Calculated properties

formula & space group & system & method & remark & result \\
\hline
α-quartz silica & P3$_2$21, no. 154 & H$_\text{i}$-Va$_\text{Si}$ associate, charge -3, atom: O with 1 Si at 1.54 Å, 1.7 Å from the defect & PBEsol ΔSCF on r2SCAN geometries & such values missed their lab check; an unsure alignment & core-level O 1s binding-energy shift (relative to the perfect crystal) -5.75 eV \\
Si$_{0.5}$Ge$_{0.5}$(100) 2×1 with a single H bonded to each dimer atom & - & etch step (*Ge)(*GeH)(*Si)SiF + HF(g) → (*Ge)(*Si)SiF2 + *GeH2 (HF breaking the Si-Ge dimer bond), at a site where one Si atom starts bonded to F at 1.61, Si at 2.36, Ge at 2.39, Ge at 2.45 Å, 1.22 nm² cell & r2SCAN+rVV10 & one random arrangement of the alloy & Si-F distance at the transition state (a bond that the reaction forms) 2.05 Å; Ge-H distance at the transition state (a bond that the reaction forms) 2.09 Å; F-H distance at the transition state (a bond that the reaction breaks) 1.00 Å; Si-Ge distance at the transition state (a bond that the reaction breaks) 2.99 Å; lower bound on the transition state's imaginary frequency 259 cm-1 \\
molybdenite (molybdenum disulphide) & P6$_3$/mmc, no. 194 & point defect Pt$_\text{Mo}$ & HSE & - & zero phonon line (electron capture at charge 0) 0.81 eV; relaxation energy (electron capture at charge 0) 0.15 eV; mean phonon energy (electron capture at charge 0) 25 meV; lower bound on the Huang Rhys factor (electron capture at charge 0) 6.2; classical barrier to nonradiative capture (electron capture at charge 0) 0.70 eV; emission peak if radiative (electron capture at charge 0) 0.65 eV \\
an isolated pair of neutral Ca and Pb atoms & - & lowest electronic state found, positive if the Pb end is positive & scalar-relativistic r2SCAN & - & dipole moment (0.7 Å apart) -2.50 D; dipole moment (0.8 Å apart) -1.68 D; dipole moment (0.9 Å apart) -2.89 D; dipole moment (1 Å apart) -3.61 D; dipole moment (1.1 Å apart) -6.20 D; dipole moment (1.2 Å apart) -7.08 D \\